First-principles data

compound; space group; theory; calculated energy gap [eV]
ordered Sn0.5Ge0.25Si0.25; Pmm2, no. 25; GGA-PBEsol; 0.0